Computed values

HfTiZr6 [Cmmm], on the lattice of HfTiNb6
functional: DFT (LDA)
density of states within about 0.2 eV of the Fermi level: 1.209 states/eV per atom

BaNi₃ [R3̄m, no. 166], +1% axial strain in the [0001] direction
functional: DFT-PBEsol
density of states within about 0.2 eV of the Fermi level: 0.937 states/eV per atom
mean Fermi velocity: 2.724 10⁵ m/s
energy relative to the unstrained cell: 0.737 meV/atom
uniaxial stress, positive in tension: 1.246 GPa

BaZnIn3 [I4mm]
functional: DFT-PBEsol
density of states within about 0.2 eV of the Fermi level: 0.360 states/eV per atom

SnGe [Cm], on the lattice of AlGe
functional: DFT-r2SCAN
density of states within about 0.2 eV of the Fermi level: 0.416 states/eV per atom
mean Fermi velocity: 11.48 10⁵ m/s

ordered TaSi₀.₅Ge₀.₅ [P2/m, no. 10]
functional: LDA+SOC
density of states within about 0.2 eV of the Fermi level: 0.429 states/eV per atom
mean Fermi velocity: 7.311 10⁵ m/s

Ta₃Nb₂Ag [P4/mmm, no. 123]
functional: DFT-PBEsol
density of states within about 0.2 eV of the Fermi level: 0.927 states/eV per atom
shear modulus (Hill average): 55.31 GPa
Young's modulus (Hill average): 150.9 GPa
elastic constant C11: 259.1 GPa
elastic constant C12: 168.6 GPa
elastic constant C13: 142.3 GPa

YTiNi₄Ga₂ [P6̄m2, no. 187]
functional: DFT-r2SCAN
density of states within about 0.2 eV of the Fermi level: 0.698 states/eV per atom

Sc₂S [P3̄m1, no. 164]
functional: DFT (LDA)
density of states within about 0.2 eV of the Fermi level: 1.053 states/eV per atom
mean Fermi velocity: 2.044 10⁵ m/s